First-principles data

With DFT-r2SCAN, we obtain for La2UO6 (Immm) a magnetic moment of 0.00 μB per atom.
With r²SCAN+rVV10, we obtain for monoclinic GeP (C2/m) a magnetic moment of 0.00 μB per atom.
With HSE06+D3, we obtain for antimony sulfochloride (Pnma) a magnetic moment of 0.00 μB per atom.
With DFT-PBE, we obtain for KGaGe (P63/mmc) a magnetic moment of 0.00 μB per atom.
Calculations on SrPd2Zn2 (I4/mmm) with DFT-r2SCAN yield a magnetic moment of 0.00 μB per atom.
Calculations on LaY4Co4 (Immm) with DFT-PBEsol yield a magnetic moment of 0.00 μB per atom.
With DFT-r2SCAN, we obtain for matlockite-type barium fluoride chloride (P4/nmm) a magnetic moment of 0.00 μB per atom.
Calculations on LiCa2NS (P4/mmm) with DFT-r2SCAN yield a magnetic moment of 0.00 μB per atom.